Computed values

| formula | symmetry | functional | lowest optical phonon frequency at Γ (imaginary shown as negative) [cm-1] |
|---|---|---|---|
| ordered W0.5Mo0.5O3 | P4mm, no. 99 | SevenNet-l3i5 (machine-learned potential) | -106.1 |